With r2SCAN+rVV10, we obtain for a two-dimensional structure of 2H-WSSe [P6_3mc] (layer count 1) (remark: doubtful) an ionization potential (IP) of 5.96 eV.